First-principles data

- tetragonal InSnBi2 in P4/mmm: r2SCAN+rVV10 mean interband ε2 from 800 to 2500 nm 52
- RhGe4 in P3121: r2SCAN meta-GGA mean interband ε2 from 800 to 2500 nm 30
- monoclinic ScPdAu6 in C2/m: r2SCAN meta-GGA mean interband ε2 from 800 to 2500 nm 37
- Y2GaSn2 in C2/m: r2SCAN meta-GGA mean interband ε2 from 800 to 2500 nm 29